When Mn(HF₂)₂ [No. 70] is calculated with r2SCAN+U, the ⟨μ_spin(Mn)⟩ including induced moments is 5 μB.

We ran r2SCAN on KEu(SO₄)₂·H₂O [No. 14] and found that its Nv at 300 K is 4.6e+20 cm⁻³, its ΔE to next VB (same spin) is 0.00 eV and its depth of the opposite-spin valence-band top below the VBM is 0.14 eV.